{"compound": "removal of one bromine atom from an isolated BFBr2 molecule to leave BFBr", "method": "CCSD(T)//ωB97X-D3(BJ)", "remark": "not checked against measurements", "bond strength (BDE, 0 K) [eV]": 4.27}
{"compound": "Ru (0001), bare", "system": "reaction MoO2Cl2 → MoO2Cl* + Cl* at a full inhibitor layer of bis(dimethylamino)dimethylsilane (bound by SiMe2(NMe2)2 → SiC6H17N2* + ½ H2; 1.9 per nm²), less one molecule per cell,, 1.57 nm² of surface per supercell", "method": "optB88-vdW//r2SCAN+rVV10", "remark": "not checked against measurements", "reaction energy before product desorption, relative to the separated reactants [eV]": -3.76}
{"compound": "low quartz (SiO2)", "system": "defect pair of a Hf substitutional on Si and the H interstitial (Hf_Si–H_i), charge 0, spin 1/2, about C1 symmetry, nucleus: O with 1 Si at 1.60 Å and 1 Hf at 1.93 Å, 2.43 Å from the atom with the most spin", "method": "DD-PBE0 on HSE06 geometries", "remark": "this charge is never the stable one", "isotropic ¹⁷O HFCC [MHz]": -11.0, "¹⁷O dipolar hyperfine coupling T (A∥ = a_iso + 2T) [MHz]": -6.81, "¹⁷O quadrupolar coupling constant CQ [MHz]": -2.91, "atomic spin population (Voronoi partitioning) [electrons]": 0.035}
{"compound": "amorphous InGaZnO_x (In/Ga/Zn molar ratio 2/1/1)", "system": "O atom (bonded to 3 In at 2.07 to 2.12 Å), pristine, quenched model 3", "method": "LAK on r2SCAN geometries", "remark": "such values missed their lab check; a learned potential made the glass", "¹⁷O quadrupolar coupling constant C_Q [MHz]": 2.52}
{"compound": "a 5-atom W cluster on bare AlN(10-10)", "system": "unreacted with the surface", "method": "r2SCAN+rVV10", "remark": "this method missed its lab check; a larger cell may hold a lower, longer shape", "energy of the heaped or upright form less the flat-lying form [eV]": 0.54}
{"compound": "an isolated pair of neutral Cu and Hf atoms", "system": "lowest electronic state found, spin-unrestricted", "method": "scalar-relativistic MP2", "remark": "less sure, as one determinant describes the pair poorly; unlike r2SCAN's", "difference between the numbers of majority- and minority-spin electrons at 2 Å": 3}
{"compound": "a free-standing (110) film of 6 cation layers cut from tetragonal (P42/nmc) ZrO2", "system": "indexed on a 3.6 × 3.6 × 5.2 Å cell, at +1.5% biaxial strain, bare, held to its symmetry", "method": "one-shot HSE06 on r2SCAN+rVV10 orbitals and geometries", "remark": "not checked against measurements; keeps its phase only while its symmetry is held; the k-mesh can miss a band edge", "bulk-referenced electron affinity (average of the two surfaces) [eV]": 2.91}
{"compound": "bare Mo(110)", "system": "one impact of a neutral 25 eV Ar atom, incident along the normal, on a line that passes 0.87 Å from Mo at the top and 0.84 Å from Mo 2.1 Å below the top, slab at 0 K", "method": "r2SCAN molecular dynamics", "remark": "not checked against measurements; one trajectory, not a mean", "final number of broken substrate bonds": 0.00}